According to RPBE on r2SCAN geometries, one impact of a neutral 8 eV He atom on clean W(100) surface (incident along the normal, on a line that passes 1.65 Å from W at the top and 1.80 Å from W at the top, slab at 0 K, at the moment of the greatest force on the projectile) (remark: not checked against measurements; one trajectory, not a mean) has a potential energy (relative to the slab at rest and the projectile far away) of 7.93 eV.